wurtz-stannite AgCd2GaS4 was studied in DFT (r2SCAN), where its theoretical density equals 4.70 g/cm^3, its energy above the convex hull of competing phases equals -1 meV/atom and its atomisation energy per atom equals 3.17 eV/atom. In the lab, it shows a density of 4.726 g/cm³ (orthorhombic, X-ray density).